Calculated properties

InP (indium phosphide), antisite phosphorus on the indium sublattice (P_In), overall spin moment 1 μB when the defect charge is +1, 0 μB when it is 0, metastable arrangement when it is 0 by HSE => configuration coordinate displacement ΔQ for the +1/0 transition 3.20 amu^½ Å, maximum displacement of any atom between the q = +1 and q = 0 geometries 0.16 Å
the gas-phase dissociation SbH2(NiPr2)⁻ → SbH2 + NiPr2⁻ by ωB97M-V//ωB97X-D3(BJ) (remark: not checked against measurements; the ion is at best metastable) => dissociation energy D_0 0.97 eV
amorphous oxide with a metal composition of In:Ga:Zn = 2:1:2, O atom (bonded to 3 In and 1 Zn; 3.03 Å from the defect) at interstitial H (charge -1; as a hydroxyl; nearest metals Zn at 2.6 Å, Zn at 2.7 Å, In at 2.7 Å, Ga at 3.0 Å and Zn at 3.2 Å) by LAK on r²SCAN geometries (remark: such values missed their lab check; a learned potential made the glass; it may ionize in a larger cell; metals trap two of the electrons, and in HSE06 such forms are almost never as stable as charge +1; includes a lasting rearrangement of the glass) => ¹⁷O quadrupole coupling C_Q (eQV_zz/h) 4.01 MHz
10 TiF4 (g) + 12 SiHCl3 (g) → TiSi2 (s) + 9 TiCl4 (g) + 10 SiF4 (g) + 6 H2 (g) by r²SCAN+rVV10//rev-vdW-DF2 (remark: this method missed its lab check, putting depositions too far uphill) => electronic contribution to the reaction energy -12.93 eV, thermodynamic driving force as ΔG of reaction at 200 °C, each gas at 1 bar -13.19 eV, thermodynamic driving force as ΔG of reaction at 300 °C, each gas at 1 bar -13.23 eV, thermodynamic driving force as ΔG of reaction at 400 °C, each gas at 1 bar -13.30 eV
SiO2(101) (α-cristobalite, 4.9 single silanols/nm²), band of the bend of OH bonded to Hf and Si (one mode per cell) at the reacting site before the step O-HfCl2(OH)* + H2O → O-HfCl(OH)2* + HCl (earlier: HfCl4 binds at O-H and loses Cl as HCl, then H2O replaces the grafted group's Cl with OH, releasing HCl), cell covering 1.6 square nanometres by r²SCAN+rVV10 (remark: such values missed their lab check in r2SCAN+rVV10) => wave number (harmonic) 1048 cm^-1
bare (211) face of W, recoil ejection of W from the surface, outermost W atom (8 W–W bonds to the surface) given a recoil energy of 10.59 eV along the outward normal, 0.98 nm² cell, 0 K, single trajectory by r²SCAN molecular dynamics => W height change z(16.35 fs) − z(0) 0.53 Å, W height change z(35.12 fs) − z(0) 1.06 Å, W height change z(53.43 fs) − z(0) 1.51 Å, W height change z(79.5 fs) − z(0) 2.04 Å, W height change z(111.63 fs) − z(0) 2.57 Å, W height change z(147.63 fs) − z(0) 3.04 Å
Ge(001)-(2×1)-Cl surface, neutral Pb atom on Ge's site, cell cross-section 1.28 nm² parallel to the surface by rev-vdW-DF2//r²SCAN+rVV10 (remark: r2SCAN+rVV10 missed its lab check) => segregation energy from the ninth to the sixth atomic layer, negative if favourable -0.02 eV
La2O3(0001) (hexagonal, bare surface), etch step HBr(g) → Br (on 2 La) + H (on 1 O), with the surface's La-O formed (HBr splitting its H-Br bond, starting over La and O), simulation cell with a 1.20 nm² cross-section parallel to the surface by RPBE//r²SCAN+rVV10 (remark: not checked against measurements) => adsorption energy before reaction (negative if bound) 0.05 eV, ΔE_rxn (separated reactants → product) -1.36 eV